Calculations on Ba10CaLa [I4/mmm] with WC (remark: doubtful: it includes the strain energy of another functional's geometry) yield a ΔH_mix relative to Ba5Ca (P4/mmm) and Ba5La (P4/mmm) of -3.298 meV atom⁻¹.